Simulation summary

We ran PBEsol with a finer k-mesh on r2SCAN+rVV10 geometries on a short-circuited Rh(001)/PbZr₀.₅Ti₀.₅O₃(001)/Rh(001) capacitor with a tetragonal P4mm film (d = 17 cation planes, PbO termination, ordered cation distribution, fcc Rh strained onto the film lattice, single-domain state) (remark: the same calculation in HSE06 missed its lab check; the electrode is strained by up to 6.0%; an interface reacted) and found that its conduction-band offset from the electrode Fermi level (P away from the interface) is 1.02 eV, its electron barrier height for polarization directed toward the interface is 1.06 eV, its p-type Schottky barrier with polarisation pointing away from the interface is 1.37 eV and its p-type SBH (polarization into the interface) is 1.33 eV.
When a short-circuited Cr(001)/PbTiO₃(001)/Cr(001) capacitor with a tetragonal P4mm film (16 cation planes thick, ending in TiO2 below and PbO above, bcc Cr strained to fit the film, abrupt single-domain model, polarized toward the top interface) is calculated with HSE06 band edges on the r2SCAN+rVV10 line-up (remark: this method missed its lab check; carriers spilled into the film in r2SCAN+rVV10, so barriers and fields reflect a pinned band edge, not the interface), the conduction-band offset from the electrode Fermi level (P away from the interface) is 0.85 eV, the electron barrier height for polarization directed toward the interface is 0.33 eV, the p-type Schottky barrier with polarisation pointing away from the interface is 2.08 eV and the p-type SBH (polarization into the interface) is 2.60 eV.
When a shorted MIM structure with TiN(001) plates and a (001)-oriented P4mm PbZr₀.₅Ti₀.₅O₃ insulator (17 cation planes thick, ending in PbO, ordered alloy, rock-salt TiN strained to fit the film, abrupt single-domain model) is calculated with LDA on r2SCAN+rVV10 geometries (remark: the same calculation in HSE06 missed its lab check; the electrode is strained by up to 5.5%; sensitive to spin; a band edge is near the Fermi level in r2SCAN+rVV10, so carriers may spill into the film; electrons in the film probably pin an interface's barrier), the conduction-band offset from the electrode Fermi level (P away from the interface) is 0.00 eV, the electron barrier height for polarization directed toward the interface is 0.39 eV, the p-type Schottky barrier with polarisation pointing away from the interface is 2.33 eV and the p-type SBH (polarization into the interface) is 1.94 eV.
When a shorted capacitor of wurtzite Al0.67Sc0.33N (0001) between Ti-ended TiN(111) electrodes (8 cation planes thick, ordered alloy with zigzag chains of the rarer cation, rock-salt TiN strained to fit the film, single domain, with In in place of all the outermost cations at its top interface, polarized away from the top interface) is calculated with r2SCAN+rVV10 (remark: the same calculation in HSE06 missed its lab check; the electrode is strained by up to 5.6%; an interface reacted), the conduction-band offset from the electrode Fermi level (P away from the interface) is 1.94 eV, the electron barrier height for polarization directed toward the interface is 1.66 eV, the p-type Schottky barrier with polarisation pointing away from the interface is 1.25 eV and the p-type SBH (polarization into the interface) is 1.52 eV.
We ran TASK on r2SCAN+rVV10 geometries on a metal-ferroelectric-metal stack of (111)-oriented Pca2_1 Hf₀.₅Zr₀.₅O₂ and Rh(111) electrodes at zero bias (6 cation planes thick, ordered alloy, fcc Rh strained to fit the film, abrupt single-domain model, polarization counted from cubic fluorite, with 1 O added for each outermost cation at its top interface, polarized away from the top interface) (remark: the same calculation in HSE06 missed its lab check) and found that its conduction-band offset from the electrode Fermi level (P away from the interface) is 3.35 eV, its electron barrier height for polarization directed toward the interface is 2.56 eV, its p-type Schottky barrier with polarisation pointing away from the interface is 1.90 eV and its p-type SBH (polarization into the interface) is 2.69 eV.
We ran HSE06 band edges on the r2SCAN+rVV10 line-up on a short-circuited Ru(0001)/Hf₀.₅Zr₀.₅O₂(111)/Ru(0001) capacitor with a polar Pca2_1 film (6 cation planes thick, ordered alloy, hcp Ru strained to fit the film, abrupt single-domain model, polarization counted from cubic fluorite, with Zr in place of all the outermost cations at its top interface, polarized away from the top interface) (remark: this method missed its lab check) and found that its conduction-band offset from the electrode Fermi level (P away from the interface) is 2.25 eV, its electron barrier height for polarization directed toward the interface is 2.44 eV, its p-type Schottky barrier with polarisation pointing away from the interface is 3.50 eV and its p-type SBH (polarization into the interface) is 3.30 eV.
When a shorted capacitor of polar (Pca21) Hf0.5Zr0.5O2 (001) between Ti-ended TiN(111) electrodes (8 cation planes thick, ordered alloy, rock-salt TiN strained to fit the film, abrupt single-domain model, polarization counted from cubic fluorite, with 1/6 O removed for each outermost cation at its top interface, polarized away from the top interface) is calculated with PBEsol on r2SCAN+rVV10 geometries (remark: the same calculation in HSE06 missed its lab check; the film became distorted at an interface), the conduction-band offset from the electrode Fermi level (P away from the interface) is 0.75 eV and the electron barrier height for polarization directed toward the interface is 0.30 eV.
We ran RPBE on r2SCAN+rVV10 geometries on a SrNbO₃/t-KNbO₃ (P4mm)/SrNbO₃ (001) junction with NbO₂-terminated electrodes at zero bias (short circuit) (17 cation planes thick, ending in KO, cubic perovskite SrNbO3 strained to fit the film, started as one domain, polarity named as it started) (remark: the same calculation in HSE06 missed its lab check; the film split into two opposed domains, so its polarization and field are only means; sensitive to the k-mesh; carriers spilled into the film in r2SCAN+rVV10, so barriers and fields reflect a pinned band edge, not the interface; rough, as the potential in the film isn't linear) and found that its conduction-band offset from the electrode Fermi level (P away from the interface) is -0.47 eV, its electron barrier height for polarization directed toward the interface is -0.47 eV, its p-type Schottky barrier with polarisation pointing away from the interface is 2.08 eV and its p-type SBH (polarization into the interface) is 2.08 eV.
We ran TASK on r2SCAN+rVV10 geometries on a shorted capacitor of polar (Pca21) Hf0.5Zr0.5O2 (001) between RuAl(110) electrodes (8 cation planes thick, ordered alloy, CsCl-type RuAl strained to fit the film, abrupt single-domain model, polarization counted from cubic fluorite, with 1/2 O removed for each outermost cation at its top interface, polarized toward the top interface) (remark: the same calculation in HSE06 missed its lab check) and found that its conduction-band offset from the electrode Fermi level (P away from the interface) is 2.03 eV, its electron barrier height for polarization directed toward the interface is 1.99 eV, its p-type Schottky barrier with polarisation pointing away from the interface is 3.33 eV and its p-type SBH (polarization into the interface) is 3.37 eV.
We ran RPBE on r2SCAN+rVV10 geometries on a shorted capacitor of polar (Pca21) HfO2 (001) between Ti-ended TiN(111) electrodes (8 cation planes thick, rock-salt TiN strained to fit the film, abrupt single-domain model, polarization counted from cubic fluorite, with 1/2 O added and 1/2 H added for each outermost cation at its top interface, polarized away from the top interface) (remark: the same calculation in HSE06 missed its lab check) and found that its conduction-band offset from the electrode Fermi level (P away from the interface) is 1.04 eV, its electron barrier height for polarization directed toward the interface is 1.18 eV, its p-type Schottky barrier with polarisation pointing away from the interface is 3.53 eV and its p-type SBH (polarization into the interface) is 3.39 eV.
When the Pt(111)/w-Al₀.₆₇Sc₀.₃₃N(0001)/Pt(111) capacitor in short circuit (8 cation planes thick, ordered alloy with zigzag chains of the rarer cation, fcc Pt strained to fit the film, abrupt single-domain model, with Sc in place of all the outermost cations at its top interface, polarized toward the top interface) is calculated with RPBE on r2SCAN+rVV10 geometries (remark: the same calculation in HSE06 missed its lab check), the conduction-band offset from the electrode Fermi level (P away from the interface) is 1.74 eV, the electron barrier height for polarization directed toward the interface is 2.76 eV, the p-type Schottky barrier with polarisation pointing away from the interface is 1.32 eV and the p-type SBH (polarization into the interface) is 0.30 eV.
When a short-circuited Ru(0001)/wurtzite AlN(0001)/Ru(0001) capacitor (8 cation planes thick, hcp Ru strained to fit the film, abrupt single-domain model, with 1/3 N added for each outermost cation at its top interface, polarized toward the top interface) is calculated with TASK on r2SCAN+rVV10 geometries (remark: the same calculation in HSE06 missed its lab check), the conduction-band offset from the electrode Fermi level (P away from the interface) is 3.95 eV, the electron barrier height for polarization directed toward the interface is 3.77 eV, the p-type Schottky barrier with polarisation pointing away from the interface is 2.06 eV and the p-type SBH (polarization into the interface) is 2.24 eV.
We ran PBEsol on r2SCAN+rVV10 geometries on a short-circuited V(001)/PbZr₀.₅Ti₀.₅O₃(001)/V(001) capacitor with a tetragonal P4mm film (16 cation planes thick, ending in (Zr,Ti)O2 below and PbO above, ordered alloy, bcc V strained to fit the film, single domain, polarized away from the top interface) (remark: the same calculation in HSE06 missed its lab check; the electrode is strained by up to 5.3%; an interface reacted; carriers spilled into the film in r2SCAN+rVV10, so barriers and fields reflect a pinned band edge, not the interface) and found that its conduction-band offset from the electrode Fermi level (P away from the interface) is 1.02 eV, its electron barrier height for polarization directed toward the interface is -0.32 eV, its p-type Schottky barrier with polarisation pointing away from the interface is 1.39 eV and its p-type SBH (polarization into the interface) is 2.74 eV.
When a shorted capacitor of monoclinic (P21/c) Hf0.5Zr0.5O2 (001) between Ni(001) electrodes (8 cation planes thick, ordered alloy, clamped to the polar phase's lattice, twofold axis a along the polar phase's long axis, fcc Ni strained to fit the film, abrupt single-domain model) is calculated with r2SCAN+rVV10 (remark: the same calculation in HSE06 missed its lab check), the n-type Schottky barrier height ΦBn (mean of the two interfaces) is 1.22 eV and the hole barrier height averaged over both interfaces is 3.13 eV.
We ran PBEsol with a finer k-mesh on r2SCAN+rVV10 geometries on a short-circuited W(110)/Hf₀.₅Zr₀.₅O₂(001)/W(110) capacitor with a polar Pca2_1 film (8-cation-plane ordered alloy film, W (bcc) strained to match, abrupt contacts, up-polarized single-domain state, P vs. cubic fluorite, top contact with 1/2 added F per terminal cation) (remark: the same calculation in HSE06 missed its lab check) and found that its electron barrier height for polarization directed toward the interface is 1.89 eV.
We ran LDA on r2SCAN+rVV10 geometries on a Pca2_1-phase Hf₀.₅Zr₀.₅O₂(001) slab between two NbN(001) contacts held at the same potential (tFE = 8 cation layers, ordered cations, B1-NbN strained to the FE lattice, abrupt monodomain model, P vs. cubic fluorite) (remark: the same calculation in HSE06 missed its lab check; the electrode is strained by up to 6.6%; the film became distorted at an interface) and found that its conduction-band offset from the electrode Fermi level (P away from the interface) is 2.01 eV, its electron barrier height for polarization directed toward the interface is 0.90 eV and its p-type Schottky barrier with polarisation pointing away from the interface is 1.97 eV.
We ran TASK on r2SCAN+rVV10 geometries on a ferroelectric o-phase (Pca21) Hf₀.₅Zr₀.₅O₂ (001) layer between two grounded O-terminated RuO₂ (100) contacts (8 cation planes thick, ordered alloy, rutile RuO2 strained to fit the film, abrupt single-domain model, polarization counted from cubic fluorite, with 1/2 O added and 1/2 H added for each outermost cation at its top interface, polarized toward the top interface) (remark: the same calculation in HSE06 missed its lab check; sensitive to spin) and found that its conduction-band offset from the electrode Fermi level (P away from the interface) is 4.32 eV, its electron barrier height for polarization directed toward the interface is 4.47 eV, its p-type Schottky barrier with polarisation pointing away from the interface is 1.07 eV and its p-type SBH (polarization into the interface) is 0.92 eV.
We ran TASK on r2SCAN+rVV10 geometries on a shorted Pt(111)/w-Al₀.₆₇Sc₀.₃₃N(0001)/Au(111) stack, listed bottom/film/top (8 cation planes thick, ordered alloy with zigzag chains of the rarer cation, fcc Pt and fcc Au strained to fit the film, abrupt single-domain model, polarized toward the top interface) (remark: the same calculation in HSE06 missed its lab check) and found that its conduction-band offset from the electrode Fermi level (P away from the interface) is 2.24 eV, its electron barrier height for polarization directed toward the interface is 1.84 eV, its p-type Schottky barrier with polarisation pointing away from the interface is 1.58 eV and its p-type SBH (polarization into the interface) is 1.98 eV.
When the Pd(001)/w-AlN(0001)/Pd(001) capacitor in short circuit (8-cation-plane slab, fcc Pd epitaxially strained to the slab, atomically abrupt contacts, no domain walls) is calculated with PBEsol with a finer k-mesh on r2SCAN+rVV10 geometries (remark: the same calculation in HSE06 missed its lab check), the conduction-band offset from the electrode Fermi level (P away from the interface) is 3.14 eV, the electron barrier height for polarization directed toward the interface is 2.70 eV, the p-type Schottky barrier with polarisation pointing away from the interface is 1.06 eV and the p-type SBH (polarization into the interface) is 1.51 eV.
We ran PBEsol on r2SCAN+rVV10 geometries on a short-circuited W(110)/ZrO₂(001)/W(110) capacitor with a polar Pca2_1 film (8 cation planes thick, bcc W strained to fit the film, abrupt single-domain model, polarization counted from cubic fluorite, with 1/2 O added and 1/2 H added for each outermost cation at its top interface, polarized toward the top interface) (remark: the same calculation in HSE06 missed its lab check) and found that its conduction-band offset from the electrode Fermi level (P away from the interface) is 1.30 eV, its electron barrier height for polarization directed toward the interface is 1.11 eV, its p-type Schottky barrier with polarisation pointing away from the interface is 2.56 eV and its p-type SBH (polarization into the interface) is 2.75 eV.
When a capacitor at V = 0 (film: wurtzite Zn₀.₆₇Mg₀.₃₃O (0001), both electrodes: HfN (111) with N termination) (8 cation layers thick, ordered alloy with minority cations in zigzag chains, rock-salt HfN strained to match the film, abrupt interfaces, single domain) is calculated with PBEsol with a finer k-mesh on r2SCAN+rVV10 geometries (remark: the same calculation in HSE06 missed its lab check; an electrode reconstructed; a band edge is near the Fermi level in r2SCAN+rVV10, so carriers may spill into the film), the conduction-band offset from the electrode Fermi level (P away from the interface) is 0.46 eV, the electron barrier height for polarization directed toward the interface is -0.13 eV, the p-type Schottky barrier with polarisation pointing away from the interface is 1.18 eV and the p-type SBH (polarization into the interface) is 1.77 eV.
We ran RPBE on r2SCAN+rVV10 geometries on a metal-ferroelectric-metal stack of (111)-oriented Pca2_1 Hf₀.₅Zr₀.₅O₂ and Pt(111) electrodes at zero bias (6 cation planes thick, ordered alloy, fcc Pt strained to fit the film, abrupt single-domain model, polarization counted from cubic fluorite, with Nb in place of all the outermost cations and 1/2 O added for each outermost cation at its top interface, polarized toward the top interface) (remark: the same calculation in HSE06 missed its lab check; an electrode reconstructed; rough, as the potential in the film isn't linear; the film became distorted at an interface) and found that its conduction-band offset from the electrode Fermi level (P away from the interface) is 2.23 eV, its electron barrier height for polarization directed toward the interface is 1.76 eV, its p-type Schottky barrier with polarisation pointing away from the interface is 1.95 eV and its p-type SBH (polarization into the interface) is 2.42 eV.
We ran PBEsol with a finer k-mesh on r2SCAN+rVV10 geometries on a shorted capacitor of polar (Pca21) Hf0.5Zr0.5O2 (001) between HfN(001) electrodes (8 cation planes thick, ordered alloy, rock-salt HfN strained to fit the film, abrupt single-domain model, polarization counted from cubic fluorite) (remark: the same calculation in HSE06 missed its lab check; the film became distorted at an interface) and found that its conduction-band offset from the electrode Fermi level (P away from the interface) is 1.75 eV, its electron barrier height for polarization directed toward the interface is 0.83 eV, its p-type Schottky barrier with polarisation pointing away from the interface is 2.28 eV and its p-type SBH (polarization into the interface) is 3.19 eV.
We ran PBEsol on r2SCAN+rVV10 geometries on a shorted capacitor of wurtzite AlN (0001) between Pt(111) electrodes (8 cation planes thick, fcc Pt strained to fit the film, abrupt single-domain model, with 1 N removed and 1 O added for each outermost cation at its top interface, polarized toward the top interface) (remark: the same calculation in HSE06 missed its lab check; an electrode reconstructed) and found that its conduction-band offset from the electrode Fermi level (P away from the interface) is 2.90 eV, its electron barrier height for polarization directed toward the interface is 0.50 eV, its p-type Schottky barrier with polarisation pointing away from the interface is 1.24 eV and its p-type SBH (polarization into the interface) is 3.64 eV.